DFT results

| Crystal | Symmetry | Theory | ΔH_f [eV per atom] | experiment |
|---|---|---|---|---|
| Sr2SeO5 | I4mm | r²SCAN | -2.06 | - |
| CuVO3F | P-1 | r²SCAN | -2.06 | - |
| BaV2O2F8 | P-1 | r²SCAN+rVV10 | -3.31 | - |
| Fe3O2(PO4)2 | P21/c | r²SCAN+U | -1.98 | - |
| NaEuS2 | R-3m | r²SCAN | -1.80 | - |
| YbGa2 | P63/mmc | r²SCAN | -0.67 | - |
| shandite-type Rh3Pb2Se2 | - | r²SCAN | -0.39 | - |
| ZnIn2CrF6 | I4/mmm | r²SCAN+U | -2.28 | - |
| Li3CuO3 | P42/mnm | r²SCAN | -1.63 | - |
| Ca2YBiO6 | R3 | r²SCAN | -2.66 | - |
| gallium(III) arsenate (GaAsO4) | C2221 | r²SCAN | -1.64 | GaAsO4 (P3121): formation enthalpy = -240.6 kcal/mol (298 K) |
| thallium bismuth disulfide (TlBiS2) | R-3m | r²SCAN+rVV10 | -0.50 | - |